At the DFT (PBE) level, B2 AuLu shows a density of states within about 0.2 eV of the Fermi level of 0.488 states/eV per atom and a mean Fermi velocity of 7.238 10⁵ m/s.